Within PBEsol ΔSCF on r2SCAN+rVV10 geometries, a C atom (in a molecule with no bond to the surface; bonded to 2 O and C) of intact adsorbed tBuCOOH on amorphous SiO2 with 4.1 OH per nm² (coverage 0.69 per nm²) (remark: not checked against measurements; one small patch, and a learned potential made the glass; the surface is metastable, as it has a lower form; less sure, as electrons probably drifted into a level that the hole pulls down) is found to have a core-level C 1s binding-energy shift (relative to C bonded to 2 O and C in gaseous tBuCOOH) of 0.05 eV.